Simulation summary

Mo/Mo via interface, bcc (001) on both sides, with 3.4 O atoms/nm² at the interface, stacking from bottom to top, close-packed rows parallel | r²SCAN (remark: an idealized interface) | q_Bader(O), interlayer average: -1.19 e | d_min(O-Mo): 2.02 Å
15.5 O atoms per nm² between two CsCl-type NiAl(110) crystals, stacking from bottom to top, close-packed rows parallel | r²SCAN (remark: an idealized interface; a lower structure may exist) | q_Bader(O), interlayer average: -1.76 e | d_min(O-Al): 1.76 Å | d_min(O-Ni): 2.96 Å